Simulation summary

According to r2SCAN+rVV10, SiF₂ adsorbed on the clean, buckled-dimer Ge(100)-p(2×2) surface (intact molecule, surface coverage 0.78 nm^-2) has a shortest bond length between an Si atom of the adsorbate and an Ge atom of the surface of 2.44 Å and a largest Δr(Si–F) upon adsorption of -0.009 Å.